Calculated properties

Formula; Space group; System; Method; Remark; Result
IrSrO4; Pbcm; (010)-oriented surface, outermost layer half a plane of O, subsurface Sr; r²SCAN; -; local magnetic moment of the topmost O atoms 0.34 Bohr magnetons
Pd2MnZn2O8; C2/m; (100)-oriented surface, outermost layer Zn, subsurface 4 O; r²SCAN; -; local magnetic moment of the topmost Mn atoms 2.50 Bohr magnetons
VOCl; Pmmn; (001) surface, ending in Cl over V; r2SCAN+U+rVV10; -; local magnetic moment of the topmost V atoms 1.51 Bohr magnetons
IrY6O12; R-3; (11-20)-oriented surface, outermost layer Y, subsurface O; r²SCAN; -; local magnetic moment of the topmost Ir atoms 1.11 Bohr magnetons
CeIr2; Fd-3m; (111) surface, ending in half a plane of Ir over Ce; r²SCAN; -; local magnetic moment of the topmost Ce atoms 0.94 Bohr magnetons
CsFe3Se2O6F6; P-3m1; (10-12)-oriented surface, outermost layer F, subsurface O; r2SCAN+U; -; local magnetic moment of the topmost Fe atoms 3.92 Bohr magnetons
neodymium orthoferrite (FeNdO3); -; (100)-oriented surface, outermost layer 2 O, subsurface Nd; r2SCAN+U; 4f moments left out; local magnetic moment of the topmost Fe atoms 3.77 Bohr magnetons
FeY6Sb2; P-62m; (10-10)-oriented surface, outermost layer Y, subsurface Sb and Y; r2SCAN+rVV10; -; local magnetic moment of the topmost Fe atoms 2.67 Bohr magnetons